[DFT-PBEsol] Cd3Ge3Ni4 (P2/m, no. 10): density of electronic states g(E) within roughly 0.2 eV on either side of the Fermi level = 0.353 states/eV per atom, Voigt–Reuss–Hill shear modulus = 55.81 GPa, E_VRH = 147.2 GPa
[r²SCAN+D3(BJ)] TaWMoS6 (P3m1), -1.5% biaxial strain in the (0001) plane: density of electronic states g(E) within roughly 0.2 eV on either side of the Fermi level = 0.250 states/eV per atom, E_strain = 7.746 meV/atom, average in-plane stress (σxx + σyy)/2 (tensile > 0) = -4.649 GPa
[WC] BN5Sc3Y (R3m, no. 160): density of electronic states g(E) within roughly 0.2 eV on either side of the Fermi level = 0.020 states/eV per atom
[vdW-DF-cx] NbPb2SbTe6 (P-3m1, no. 164), keeping the Ba2SbNbTe6 lattice: density of electronic states g(E) within roughly 0.2 eV on either side of the Fermi level = 0.597 states/eV per atom
[RPBE] AuPt (P-6m2, no. 187): density of electronic states g(E) within roughly 0.2 eV on either side of the Fermi level = 0.540 states/eV per atom, ⟨vF⟩ = 6.850 10⁵ m/s, Voigt–Reuss–Hill shear modulus = 50.68 GPa, E_VRH = 138.9 GPa, ΔE relative to the CuPt-type structure = 14.14 meV/atom, VRH Poisson's ratio = 0.370
[DFT-r2SCAN] 1T-iridium ditelluride: density of electronic states g(E) within roughly 0.2 eV on either side of the Fermi level = 0.547 states/eV per atom, ⟨vF⟩ = 5.993 10⁵ m/s
[DFT (LDA)] AgCdO2 (R-3m): density of electronic states g(E) within roughly 0.2 eV on either side of the Fermi level = 0.760 states/eV per atom, ⟨vF⟩ = 3.679 10⁵ m/s
[PW91] CoCu (Pm-3m, no. 221): density of electronic states g(E) within roughly 0.2 eV on either side of the Fermi level = 0.849 states/eV per atom, ⟨vF⟩ = 3.302 10⁵ m/s, spin polarization P close to the Fermi level = -68.50 %, maximum local spin moment = 1.425 μB
[DFT-r2SCAN] TaW2 (Fmmm), +1.5% biaxial strain in the (001) plane, other dimensions held: density of electronic states g(E) within roughly 0.2 eV on either side of the Fermi level = 0.459 states/eV per atom, ⟨vF⟩ = 7.274 10⁵ m/s, E_strain = 13.79 meV/atom, average in-plane stress (σxx + σyy)/2 (tensile > 0) = 8.504 GPa
[AM05] BaPt5 (P6/mmm, no. 191): density of electronic states g(E) within roughly 0.2 eV on either side of the Fermi level = 0.625 states/eV per atom
[DFT-PBE] CHf5N4 (R-3m, no. 166), (0001) biaxial strain, ε = +3%: density of electronic states g(E) within roughly 0.2 eV on either side of the Fermi level = 0.306 states/eV per atom, average in-plane stress (σxx + σyy)/2 (tensile > 0) = 13.73 GPa
[DFT-PBEsol] CSiTi2 (R-3m, no. 166): density of electronic states g(E) within roughly 0.2 eV on either side of the Fermi level = 0.461 states/eV per atom, ⟨vF⟩ = 4.097 10⁵ m/s
[DFT-PBEsol] CuTa (P-6m2, no. 187): density of electronic states g(E) within roughly 0.2 eV on either side of the Fermi level = 0.616 states/eV per atom, ⟨vF⟩ = 4.834 10⁵ m/s
[revPBE] PdSi6Sr2Zn (Cm, no. 8), at 20 gigapascals: density of electronic states g(E) within roughly 0.2 eV on either side of the Fermi level = 0.213 states/eV per atom
[DFT-PBEsol] InGeSbTe4 (I-4m2): density of electronic states g(E) within roughly 0.2 eV on either side of the Fermi level = 0.395 states/eV per atom
[DFT-PBEsol] CSi3 (P3m1, no. 156), uniaxial [0001] strain of -2.4%: density of electronic states g(E) within roughly 0.2 eV on either side of the Fermi level = 0.233 states/eV per atom, ⟨vF⟩ = 5.195 10⁵ m/s, uniaxial stress σ (positive in tension) = -5.658 GPa